DFT results

[DFT (r2SCAN)] cubic FeGe(201) surface: E_surf = 1.17 J/m²
[DFT (r2SCAN)] sinoite (Si2ON2), (221) surface plane (remark: may be polar): E_surf = 2.62 J/m²
[DFT (PBEsol)] monoclinic scandium hafnium nitride Sc5HfN4(401) surface in C2/m, monoclinic: E_surf = 1.84 J/m²
[r2SCAN+rVV10] tetragonal indium tin arsenide InSn2As(211) surface in I-42d, tetragonal: E_surf = 0.65 J/m²
[DFT (r2SCAN)] orthorhombic tungsten manganese boride W3MnB4(111) surface in Pmm2, orthorhombic: E_surf = 2.55 J/m²
[DFT (r2SCAN)] monoclinic copper germanide Cu13Ge2(51-2) surface in C2/m, monoclinic: E_surf = 1.30 J/m²
[r2SCAN+rVV10] tetragonal intermetallic La8Sn5Bi(110) surface in I-4, tetragonal: E_surf = 1.09 J/m²
[DFT (PBEsol)] triclinic lanthanum vanadium tungsten oxide La8V7WO32(-111) surface in P1, triclinic (remark: may be polar): E_surf = 0.48 J/m²
[r2SCAN+rVV10] cubic intermetallic Ti2MoIr(221) surface in Fm-3m, cubic: E_surf = 3.24 J/m²
[DFT (r2SCAN)] cubic intermetallic Ta2WRu(111) surface in Fm-3m, cubic: E_surf = 3.40 J/m²
[DFT (r2SCAN)] HoCuIn in P-62m, (21-31) surface: E_surf = 1.34 J/m²
[DFT (r2SCAN)] cubic lanthanum magnesium nitride La3MgN(100) surface in Pm-3m, cubic: E_surf = 0.74 J/m²